compound; system; theory; remark; E_des,total (both gaseous products) [eV]
aminated monoclinic HfO2(001), with 3.8 bridging NH2 and 3.8 bridging OH per nm²; etch step *Hf + *NH2 + HF(g) + NH3(g) → *Hf-F + NH3(g) + NH3(g) (HF turning NH2 into NH3, with NH3 as the proton's relay), 1.06 nm² cell; ωB97M-V//r²SCAN+rVV10; "not checked against measurements; a better way to the gas may need less; the surface is metastable, as it has a lower form"; 1.70